First-principles data

| formula | system | functional | remark | result |
|---|---|---|---|---|
| O-site Cl in amorphous In-Ga mixed oxide ([In]:[Ga] = 2:1) | O site, originally CN = 4 with r(O–Ga) = 1.87, 1.89 Å and r(O–In) = 2.41, 2.47 Å, EC − EF = 0, w.r.t. ½Cl2 and ½O2 | HSE06 (relaxed in HSE06) | a learned potential made the glass; not checked against measurements; one site in one model; includes a lasting rearrangement of the glass | formation energy at charge +1 1.92 eV |
| Al-vacancy defect near the interface of pseudomorphically strained Al0.5Ga0.5N on GaN(0001) | 4.1 Å into the Al0.5Ga0.5N from interface 1, the Ga face, (0001), of GaN against Al0.5Ga0.5N, at a site bonded to 4 N, Fermi level at the VBM of GaN, against fcc Al | HISS | one site in one model; the defect moves or rebonds away from this site; not converged with the cell's size; a hybrid's energy for a metal is a doubtful reference; not checked against measurements | formation energy of the defect with charge q = +4 6.10 eV; formation energy of the defect with charge q = +3 6.62 eV |
| HCOO adsorbed on the (111) surface of iridium precovered with 1.9 hfac per nm² | 1.61 nm² cell, hfac: hexafluoroacetylacetonate | rev-vdW-DF2 | this method missed its lab check on clean surfaces | formation energy w.r.t. H2O(g) + CH4(g) + H2(g) 1.09 eV |
| CH3NCH adsorbed on Pt(111) | - | optB88-vdW//rev-vdW-DF2 | the same calculation in rev-vdW-DF2 missed its lab check | formation energy w.r.t. CH4(g) + NH3(g) + H2(g) 1.63 eV |
| interstitial H near the interface of HfO2 on GaAs(110) | 6.2 Å into the GaAs from interface 2, the lower (110) face of GaAs against HfO2, bonded to 1 As + 1 Ga at charge +1, bonded to 1 Ga at charge -1, Fermi level at the VBM of GaAs, against H2 molecules | HISS | one site in one model; its depth differs with its charge; not checked against measurements | formation energy of the defect with charge q = +1 0.62 eV |
| F at an interstitial site in amorphous In-Ga-Zn oxide (In:Ga:Zn = 3:2:1 at. ratio) | site where it relaxes to a fluoride ion in the -1 charge state, F coordinated to two Zn (2.06, 2.16 Å) and one In (2.58 Å), Fermi level at the CBM, referenced to ½F2 | HSE06 (relaxed in HSE06) | a learned potential made the glass; not checked against measurements; one site in one model; includes a lasting rearrangement of the glass | formation energy at charge -1 -3.37 eV |
| an O vacancy near the interface of HfSiO4 on Si(001) | 7.1 Å into the amorphous HfSiO4 from interface 1, the upper (001) face of Si against HfSiO4, at a site bonded to 2 Hf + 1 Si, Fermi level at the VBM of Si, against O2 molecules | r2SCAN | one site in one model; not checked against measurements | formation energy of the defect with charge q = +1 6.41 eV; formation energy of the defect with charge q = 0 6.33 eV |
| Ga vacancy near the Al2O3/As-terminated In0.5Ga0.5As(001) interface | 2.4 Å into the In0.5Ga0.5As from interface 2, the lower As-terminated (001) face of In0.5Ga0.5As against Al2O3, at a site bonded to 4 As, Fermi level at the VBM of In0.5Ga0.5As, against α-Ga | HSE06 | one site in one model; the defect moves or rebonds away from this site; a hybrid's energy for a metal is a doubtful reference; not checked against measurements | formation energy of the defect with charge q = +1 1.15 eV; formation energy of the defect with charge q = 0 2.26 eV |